Calculated properties

Q: What does r²SCAN give for O vacancy in the vicinity of the a-InGaZn₄O₇/a-Al₂O₃ interface (2.2 Å from interface 1 in a-InGaZn₄O₇, coordinated by 4 Zn) (remark: one site in one model; the glass itself may hold the carrier; a lower structure may be missing; the same calculation in HSE06 missed its lab check)?
A: The transition level above valence band of amorphous InGaZn4O7 (+2/0) is 0.98 eV.

Task: estimate the ωB97M-V/SMD//B3LYP-D4 result for the third transition state in the aqueous cleavage of the Ge-O bond of Ge(OH)3-OGe(OH)3 (a cluster model of GeO2) by HF (3 further explicit waters, etchant at 1 mol/L, associative path; at this point: Ge-O breaks).
Answer: Ge-O Wiberg bond order (bond to the leaving group) 0.11, intrinsic atomic orbital charge on the central Ge 1.82 e and intrinsic atomic orbital charge on the leaving O -0.85 e

Task: estimate the r2SCAN+rVV10 result for one Mg atom on free-standing graphene with a four-atom vacancy (one C plus its three nearest neighbours removed) whose 6 rim atoms each carry one H (where the adatom comes to rest) (remark: this method missed its lab check).
Answer: distance from the sheet's mid-plane 1.70 Å

Q: What does scalar-relativistic ωB97M-V give for the beryllium–scandium neutral-atom pair in isolation (collision: head-on, energy: CM frame, electronic state: lowest found) (remark: not checked against measurements)?
A: The distance of closest approach (at 1000 eV) is 0.2816 Å and the distance of closest approach (at 3000 eV) is 0.1595 Å.

Q: What does r2SCAN+rVV10 give for the reaction O-H* + HfCl4 → O-HfCl3* + HCl at a full inhibitor layer of butanethiol (bound by BuSH + OH* → C4H9S* + H2O; 5.7 per nm²), less one molecule per cell, on wurtzite CoO(0001) with 5.7 bridging OH per nm² (a model of cobalt's native oxide) (1.40 nm² cell) (remark: not checked against measurements)?
A: The reaction energy (from the separated reactants to the separated products) is -0.10 eV.

Q: What does r²SCAN give for Si on the Ni site at the (111) twin boundary in MnP-type NiSi (Ni site at 1.3 Å from the GB plane, 1 antisite/1.14 nm²) (remark: not checked against measurements)?
A: The segregation energy from a substitutional site in bulk NiSi (negative if bound) is -0.88 eV.

Task: estimate the r2SCAN+rVV10 result for one Cs atom on free-standing monolayer 1H-MoS2 with O in place of one S of the upper face (where it lands from above) (remark: this method missed its lab check).
Answer: height above the sheet's mid-plane 3.84 Å

Task: estimate the LAK on r2SCAN geometries result for an O atom (bonded to 1 Ga and 2 Zn; 2.69 Å from the defect) at an O vacancy holding one H (charge -1; as H on metal; the missing O was bonded to 1 In, 1 Ga and 2 Zn; nearest metals In at 1.9 Å, Ga at 1.9 Å, Zn at 2.4 Å, Zn at 2.4 Å and Zn at 3.4 Å) in amorphous InGaZnO_x (In/Ga/Zn molar ratio 2/1/3) (remark: such values missed their lab check; a learned potential made the glass; it may ionize in a larger cell; metals trap two of the electrons, and in HSE06 such forms are almost never as stable as charge +1).
Answer: quadrupole coupling C_Q of ¹⁷O -1.97 MHz

Q: What does PBEsol give for C interstitial at the asymmetric Σ23 (5 1̄4 3)/(5̄ 1̄3 6) grain boundary in bcc Mo (40.5° misorientation) (MLIP stability rank 69/82 (rank 1 most stable), solute coverage 0.66 atoms/nm²) (remark: not checked against measurements)?
A: The segregation energy from its most stable site in bulk Mo (negative if bound) is -0.16 eV.

Task: estimate the HSE06 result for interstitial fluorine (Fᵢ) in cassiterite (SnO₂) (minimum-energy geometry along the jump path) (remark: not checked against measurements).
Answer: lowest principal value of the elastic dipole (positive if it expands the crystal) (charge -1, Fermi level at the valence band top) 1.1 eV, middle principal value of the elastic dipole (positive if it expands the crystal) (charge -1, Fermi level at the valence band top) 2.9 eV and highest principal value of the elastic dipole (positive if it expands the crystal) (charge -1, Fermi level at the valence band top) 5.3 eV

Q: What does r²SCAN give for a phosphorus-on-gallium substitution (PGa) in β-Ga₂O₃ in C2/m (most favourable atomic arrangement for each defect charge) (remark: not checked against measurements)?
A: The relaxation volume (charge +2, Fermi level at the valence band top) is -2.5 Å³, the relaxation volume (charge +2, Fermi level at the conduction band bottom) is 11.9 Å³, the slope of the formation energy with tensile biaxial strain in the (001) plane (charge +2, Fermi level at the valence band top) is 33 meV/% and the slope of the formation energy with tensile strain under uniaxial stress along [100] (charge +2, Fermi level at the valence band top) is -12 meV/%.

Q: What does ωB97X-D3(BJ) give for the gas-phase reaction Al(CH3CH(CH3)O)(CH3)2 + cyclo[OSiH2OSiH2OSiH2] → Al(OSiH2OSiH2OSiH2OCH(CH3)2)(CH3)2 (second reactant: a molecular model of a siloxane ring of three Si; surface modeled: silica)?
A: The transition-state entropy at 298 K and 1 bar (relative to the separated reactants, singlet path, step 2 of 2) is -221.1 J/(mol K) and the zero-point contribution to the transition-state enthalpy (relative to the separated reactants, singlet path, step 2 of 2) is 8.9 kJ/mol.

Q: What does r2SCAN+rVV10 on rescaled PBEsol geometries give for the close-packed A-step edge (square microfacet) on the (111) face of cubic Cu in Fm3̄m (vicinal model: unreconstructed (335), single-height steps, terrace width = 8.0 Å) (remark: this method missed its lab check)?
A: The step formation energy per period is 332 meV and the step formation energy per length is 131.4 meV/Å.

Task: estimate the r²SCAN result for O vacancy in amorphous In–Ga–Zn–O with a cation ratio In:Ga:Zn of 2:3:1 (O-site average, CN(O–In) = 3) (remark: a learned potential made the glass; not checked against measurements).
Answer: energy relative to the average O site (charge +2) -0.13 eV

Task: estimate the r²SCAN result for Hf₀.₅Zr₀.₅O₂:Ti (Pca2₁, Ti on 6.25% of cation sites) ((001)-oriented film, ε = -3% (biaxial), one Hf₁₅Zr₁₅Ti₂O₆₄ special quasirandom structure, monodomain, x1 along the long cell axis, x3 along P referenced to fluorite) (remark: not checked against measurements; functionals disagree widely).
Answer: piezoelectric constant d33,f of a clamped film (along its normal) -0.60 pm/V

Task: estimate the optB88-vdW//rev-vdW-DF2 result for the surface reaction CH₃C(O)₂CHC(CH₂)O_ads → CH₃C(O)₂CC(CH₂)O_ads + H_ads on single-crystal Rh(211) (remark: the same calculation in rev-vdW-DF2 missed its lab check).
Answer: activation barrier from the adsorbed reactant 0.82 eV

Q: What does r2SCAN + Boltzmann transport with a constant mean free path give for orthorhombic TiCuSi in Pnma (crystal structure from r2SCAN, cell edges b, a, c in order of increasing length) (remark: not checked against measurements)?
A: The transverse orbital magnetoresistance Δρ/ρ (averaged over three axes, with field times mean free path at 100 T nm) is 1.6 %, the transverse orbital magnetoresistance Δρ/ρ (averaged over three axes, with field times mean free path at 1000 T nm) is 44 %, the longitudinal orbital magnetoresistance Δρ/ρ (averaged over three axes, with field times mean free path at 100 T nm) is 0.98 % and the longitudinal orbital magnetoresistance Δρ/ρ (averaged over three axes, with field times mean free path at 1000 T nm) is 27 %.

Task: estimate the LAK on r2SCAN geometries result for an In atom (with a share of the trapped electrons; neighbours O at 2.07, 2.18 and 2.38 Å; nearest metal Ga at 2.81 Å; 4.03 Å from the defect) at an O vacancy holding one H (charge -1; as H on metal; the missing O was bonded to 3 In and 1 Zn; nearest metals In at 2.1 Å, Zn at 2.3 Å, In at 2.5 Å, In at 2.8 Å and Ga at 3.0 Å) in amorphous InGaZnO4 (remark: such values missed their lab check, which had only other elements; a learned potential made the glass; it may ionize in a larger cell; metals trap two of the electrons, and in HSE06 such forms are almost never as stable as charge +1; includes a lasting rearrangement of the glass).
Answer: quadrupole coupling C_Q of ¹¹⁵In -450 MHz and field-gradient asymmetry η 0.44

Task: estimate the HSE06 on r2SCAN geometries result for a Ga atom (bonded to 5 O; to 4 O without the defect; 3.01 Å from the defect) at interstitial H (charge -1; as a hydroxyl; nearest metals Ga at 2.5 Å, In at 2.6 Å, In at 2.9 Å, Ga at 3.0 Å and In at 3.1 Å) in amorphous ternary oxide containing indium and gallium in a mole ratio of 3 to 1 (remark: such values missed their lab check; a learned potential made the glass; metals trap two of the electrons, and in HSE06 such forms are almost never as stable as charge +1).
Answer: quadrupole coupling C_Q of ⁷¹Ga 10.1 MHz

Task: estimate the PBEsol result for Ir self-diffusion along the coincidence interface of Ir(111) with N-terminated wurtzite AlN(000-1) (4:3 supercell match, relative rotation 30°, with the strain (1% and 1%) applied to AlN) (remark: the same calculation in r2SCAN missed its lab check; an idealized interface).
Answer: migration barrier of the Ir vacancy (along [-101]) 1.53 eV, migration barrier of the Ir vacancy (along [1-21]) 1.53 eV, migration barrier of the Ir self-interstitial (along [-101]) 2.49 eV and migration barrier of the Ir self-interstitial (along [1-21]) 2.49 eV

Q: What does r2SCAN-D4//ωB97X-D3(BJ) give for the product complex of the gas-phase protolysis Ru(EtCp)2 + CH3OH → Ru(CH3O)(EtCp) + EtCpH (singlet; EtCpH: 1-ethylcyclopentadiene) (remark: not checked against measurements)?
A: The enthalpy at 298 K relative to the separated reactants is 94.6 kJ/mol.

Q: What does rev-vdW-DF2 give for octafluorocyclobutane adsorbed on bare Ti(0001) (coverage 0.84 per nm², reacted: split into 6 × F (on Ti) and C4F2 (on Ti), 6 C-F bonds opened) (remark: the same calculation in r2SCAN+rVV10 missed its lab check; the program warned about an electronic state; other products may be lower)?
A: The reactive adsorption energy from the gas (negative if exothermic) is -20.48 eV.

Task: estimate the RPBE result for cubic PtAg₃ in Pm3̄m.
Answer: lattice constant a 4.138 Å

Q: What does B3LYP-D4/C-PCM give for the second transition state in the aqueous cleavage of the Si-O bond of SiH(OSiH3)2-OSiH3 (a cluster model of hydrogen silsesquioxane) by HF with H3O⁺ (3 further explicit waters, etchant at 1 mol/L, its parts already together, associative path; at this point: Si-O breaks)?
A: The Si-O distance (bond to the leaving group) is 2.255 Å and the magnitude of the imaginary frequency is 58 cm-1.

Task: estimate the CCSD(T)//ωB97X-D3(BJ) result for the gas-phase dissociation Ga(O)Me → GaO + CH3 (remark: not checked against measurements).
Answer: bond dissociation energy at 0 K 2.97 eV

Task: estimate the PBEsol result for Hf₀.₅Zr₀.₅O₂:Ge (Pca2₁, Ge on 6.25% of cation sites) ((001)-oriented film, ε = +1% (biaxial), one Hf₁₅Zr₁₅Ge₂O₆₄ special quasirandom structure, monodomain, x1 along the long cell axis, x3 along P referenced to fluorite) (remark: not checked against measurements).
Answer: piezoelectric constant e33 -1.95 C/m², piezoelectric constant e31 -2.84 C/m², piezoelectric constant e32 -1.85 C/m², piezoelectric constant e15 -0.57 C/m² and piezoelectric constant e24 0.74 C/m²

Q: What does LDA give for Hf-alloyed SrTiO₃ perovskite with 1 Hf on the Ti sublattice per 4 formula units (monodomain (001) film commensurately strained to SrRuO₃, P1 phase, a ≤ b in pseudocubic notation, fixed-strain conditions at 0 K) (remark: the same calculation in r2SCAN+rVV10 missed its lab check; functionals give different space groups; for one orientation of the dopants; the cell is polar, so this may be a frozen ferroelectric's response; omits the quantum motion that keeps real SrTiO3 non-polar)?
A: The lowest principal static permittivity is 48.3, the middle principal static permittivity is 194 and the highest principal static permittivity is 206.

Task: estimate the ωB97M-V//ωB97X-D3(BJ) result for the gas-phase dissociation Ga(MeCp)Me2⁻ → GaMe2 + MeCp⁻ (remark: not checked against measurements).
Answer: dissociation energy at 0 K 1.36 eV

Q: What does PBE0-D3(BJ)//ωB97X-D3(BJ) give for the gas-phase dissociation MoCp(OH) → Mo(OH) + Cp (remark: not checked against measurements)?
A: The bond dissociation energy at 0 K is 3.96 eV.

Task: estimate the r2SCAN ΔSCF on r2SCAN+rVV10 geometries result for a C atom (in C5H9N2, which has no bond to the surface; bonded to 3 H and N; one of 2 alike) of reacted 1,3-dimethylimidazol-2-ylidene (turned into C5H9N2 (with H from the slab, with no bond to the surface)) on 4H-SiC(0001), with one OH on each top Si atom (coverage 1.02 per nm²) (remark: not checked against measurements; an idealized termination; other products may be lower).
Answer: core-level C 1s binding-energy shift (relative to C bonded to 3 H and N in gaseous IMe) 0.56 eV, initial-state part of the C 1s shift (relative to C bonded to 3 H and N in gaseous IMe) 1.65 eV and final-state (screening) part of the C 1s shift (relative to C bonded to 3 H and N in gaseous IMe) -1.09 eV

Q: What does r2SCAN-D4//ωB97X-D3(BJ) give for the gas-phase dissociative electron attachment e⁻ + WO2(OMe) → WO2 + OCH3⁻ (remark: not checked against measurements)?
A: The thermochemical threshold energy at 0 K is 3.44 eV.

Q: What does LDA + Landauer transport give for Co on the Ni site at the Σ3 (112)[11̄0] symmetric tilt grain boundary of CsCl-type NiAl (solute coverage of 1.24 nm⁻²) (remark: the same calculation in r2SCAN missed its lab check on pure metals' clean boundaries; the solute hardly binds there; the solute's site lies off the boundary plane; the functionals differ widely on the added resistance; what a magnetic solute adds depends strongly on the functional; the functionals differ on the solute's moment; may not be converged; its magnetic state is unsure)?
A: The specific resistance added to the clean boundary's is 0.036 fΩ m², the specific resistance is 0.310 fΩ m², the mean electron reflection probability is 24.6 % and the Landauer conductance per area is 0.7937 ×10¹⁵ S/m².